Within r2SCAN+rVV10, CdIn2Se4 (I-42m, #121) (evaluated at temperature T = 300 K) is found to have an upper cut-off frequency enclosing 50% of the integrated spectral thermal conductivity κ(ω) of 34 cm^-1 and an upper cut-off frequency enclosing 90% of the integrated spectral thermal conductivity κ(ω) of 66 cm^-1. wurtzite-derived Zn3MoN4 was studied in DFT (r2SCAN), where its fixed-lattice el-ph contribution to dE_g/dT at 300 K equals -0.39 meV/K, its electron-phonon zero-point renormalization of the band gap (fixed lattice) equals -240 meV and its constant-volume vibrational band-gap renormalisation at 300 K equals -307 meV.